{"compound": "LiBe2AlS4", "space_group": "Pc", "system": "temperature: 500", "method": "Boltzmann equation in r²SCAN", "average lattice thermal conductivity at 500 K from the Boltzmann transport equation with r2SCAN [W/m-K]": 14.05, "minimum over directions of the lattice thermal conductivity κl at 500 K from r2SCAN Boltzmann transport [W/m-K]": 12.57, "anisotropy factor κ_lat(max)/κ_lat(min) at T = 500 K from the BTE with the r2SCAN meta-GGA": 1.23, "average phonon broadening relative to mode frequency at 500 K from the BTE with the r2SCAN functional [%]": 1.43, "r2SCAN BTE coherent share of κ_lat at 500 K [%]": 1.65}